Calculated properties

Within HSE06, Br9Cs3In2 (space group P63/mmc, no. 194) is found to have a calculated min. direct gap of 3.43 eV and a calculated band-gap energy (incl. SOC) of 3.37 eV.